Simulation summary

## clean m-ZrO2(-111), surface Zr atom (bonded to 5 O, and to F of the adsorbate; 1.4 Å below the adsorbate-free surface's top heavy atom) beside reacted XeF2 (split into Xe (on Zr) and 2 × F (on Zr)), coverage 0.75 × 10¹⁴ cm⁻²
HSE06 ΔSCF on r2SCAN+rVV10 geometries results
remark: its lab check passed, but had no case like this; its calibration, in a metal, may not carry over; other products may be lower; less sure for a transition metal in a compound
BE(Zr 3d5/2) relative to E_vac of the surface prior to adsorption (single-line experimental calibration): 186.89 eV